LAK on r2SCAN geometries predicts that an O atom (neighbours Zn at 1.88 Å (which has 4 O), Zn at 1.98 Å (3 O), Zn at 2.04 Å (4 O), In at 2.49 Å (6 O); 2.61 Å from the defect) at an O vacancy holding one H (charge +1; as H on metal; the missing O was bonded to 1 In and 3 Zn; nearest metals Zn at 1.8 Å, Zn at 2.0 Å, In at 2.2 Å, Zn at 2.6 Å and Ga at 3.3 Å) in InGaZnO4 in the amorphous state (remark: such values missed their lab check; a learned potential made the glass) has a NQCC C_Q for ¹⁷O of -1.62 MHz and a quadrupolar asymmetry of 0.39.